When W in place of one Co atom 4.1 Å below the Al/Co-terminated CoAl(110) surface is calculated with BEEF-vdW on rescaled rev-vdW-DF2 geometries (remark: the same calculation in rev-vdW-DF2 missed its lab check on pure metals), the E_sub (W from W(s), Co to FM Co(s)) is 2.97 eV. When Ge substituting for one Si atom in the top layer of the Ni/Si-terminated NiSi(010) surface (axes b < a < c) is calculated with BEEF-vdW on rescaled rev-vdW-DF2 geometries (remark: the same calculation in rev-vdW-DF2 missed its lab check on pure metals), the substitution energy of Ge for Si relative to bulk Ge and bulk Si is -0.20 eV and the segregation energy relative to the equivalent site 5.0 Å below the surface (negative if this site is favored) is -0.73 eV. We ran r2SCAN+rVV10 on rescaled rev-vdW-DF2 geometries on Ti in place of one Mo atom 1.1 Å below the Si-terminated tetragonal MoSi2(112) surface (remark: the same calculation in rev-vdW-DF2 missed its lab check on pure metals) and found that its substitution energy of Ti for Mo relative to bulk Ti and bulk Mo is 0.02 eV and its segregation energy relative to the equivalent site 5.0 Å below the surface (negative if this site is favored) is -0.53 eV. When Nb_Si in CoSi(100) (Co/Si-terminated, site depth 3.0 Å) is calculated with rev-vdW-DF2 (remark: this method missed its lab check on pure metals; the clean slab may be magnetic), the substitution energy of Nb for Si relative to bulk Nb and bulk Si is 1.28 eV. When As in place of one Al atom 4.2 Å below the Al/Ru-terminated RuAl(110) surface is calculated with RPBE on rescaled rev-vdW-DF2 geometries (remark: the same calculation in rev-vdW-DF2 missed its lab check on pure metals), the substitution energy of As for Al (As referenced to gas-phase AsH3 minus 3/2 H2, Al to solid Al) is 0.30 eV. When the Ni_Al defect in the topmost plane of the Al-terminated (110) surface of Al3Ta is calculated with r2SCAN+rVV10 on rescaled rev-vdW-DF2 geometries (remark: the same calculation in rev-vdW-DF2 missed its lab check on pure metals), the E_f(Ni_Al) referenced to solid Al and FM bulk Ni is 0.69 eV and the segregation energy relative to the equivalent site 5.3 Å below the surface (negative if this site is favored) is 0.28 eV. When Ru in place of one Si atom 2.6 Å below the Si-terminated MnP-type RhSi(011) surface (axes b < a < c) is calculated with RPBE on rescaled rev-vdW-DF2 geometries (remark: the same calculation in rev-vdW-DF2 missed its lab check on pure metals), the substitution energy of Ru for Si relative to bulk Ru and bulk Si is 3.61 eV and the segregation energy relative to the equivalent site 4.2 Å below the surface (negative if this site is favored) is -0.21 eV. We ran BEEF-vdW on rescaled rev-vdW-DF2 geometries on Ru in place of one Rh atom 1.2 Å below the Rh(110) surface (remark: the same calculation in rev-vdW-DF2 missed its lab check on pure metals) and found that its substitution energy of Ru for Rh relative to bulk Ru and bulk Rh is 0.05 eV and its segregation energy relative to the equivalent site 5.2 Å below the surface (negative if this site is favored) is 0.01 eV.